Computed values

| compound | space group | case | functional | electron affinity [eV] |
|---|---|---|---|---|
| Zn<sub>2</sub>CdMg<sub>2</sub>S<sub>5</sub> | R3m | (11-20) surface, t<sub>film</sub> = 3.9 Å | DFT-PBE | 3.5 |